Simulation summary

According to r2SCAN+rVV10, InGeAsS (P3m1) has a strain ε of the layer when freed from the bulk of -0.4 %, an interlayer distance in the bulk crystal of 7.98 angstrom and a closest interlayer contact distance of 3.76 angstrom.
At the HSE level, the (100) surface of Ba2GdNbO6 (I4/m) (ending in O over O and Ba2GdNbO2, from the bulk band edges) shows an ionization potential of 6.70 eV.